formula  space group  theory  result
FrCl4F  C2/m  r2SCAN+rVV10  nearest neighbours (Cl–Cl) 2.07 Å; nearest neighbours (Cl–F) 2.21 Å; nearest neighbours (Fr–F) 2.97 Å
Ca3LuTi4O12  Pm  r2SCAN+U  mean Bader charge (Ca) 1.59 e; mean Bader charge (Lu) 2.21 e; mean Bader charge (Ti) 2.30 e; mean Bader charge (O) -1.35 e
Na2UMo2O10  P212121  r2SCAN  computed least direct gap with spin-orbit coupling 2.47 eV
Ca2Ir2Ge2C  C2/m  r2SCAN  formation energy -0.63 eV/atom
Ba4ZrTi3O12  R-3m  GW (G0W0@r2SCAN)  computed band gap 4.03 eV
BaB2S4  Cc  GW (G0W0@r2SCAN)  computed band gap 4.39 eV
CaYbAsBr  R3m  r2SCAN+rVV10  plasma frequency 0.79 eV; rms Fermi velocity 1.59 ×10⁵ m/s; resistivity times mean free path 221 ×10⁻¹⁶ Ω m²; lowest plasma frequency 0.73 eV; highest plasma frequency 0.82 eV; resistivity times mean free path along best axis 201 ×10⁻¹⁶ Ω m²
Li6O(PO4)Br  F-43m  r2SCAN  distance to the next valence band 0.00 eV
La3Mg2Zn  Cmmm  r2SCAN  states at the Fermi level per eV per atom of its element (La 5d) 1.57; states at the Fermi level per eV per atom of its element (La 4f) 0.13; states at the Fermi level per eV per atom of its element (Zn 3d) 0.022
Cs2PdTeS  Imm2  r2SCAN+rVV10  hole mass (along a) 0.94 m_e; hole mass (along c) 0.99 m_e; hole mass (along b) 3.5 m_e
Na5InO4  Pmmn  HSE06  computed least direct gap 3.31 eV; computed band gap with spin-orbit coupling 3.31 eV
MnB2  Pmmn  r2SCAN  states at the Fermi level 0.21 per eV per atom